DFT results

## wurtzite aluminum nitride, (Li_Al + Mg_Al) complex, charge 0, spin 3/2, about Cs symmetry, nucleus: Al with 4 N at 1.87 to 1.89 Å, 5.0 Å from the atom with the most spin, mean of 2 alike
DD-PBE0 on HSE06 geometries results
remark: the isotropic part lacks core polarization
²⁷Al Fermi contact coupling A_iso: -9.20 MHz
²⁷Al anisotropic hyperfine constant b (A∥ = a + 2b): 0.39 MHz